DFT results

| Crystal | Case | Method | Remark | Substitutional energy [eV] |
|---|---|---|---|---|
| vacancy-ordered double perovskite Cs₂PdI₆ | Pt atom occupying a Pd lattice site, 1 of 4 replaced | DFT (r2SCAN) | doubtful: it includes the strain energy of another functional's geometry | -0.41 |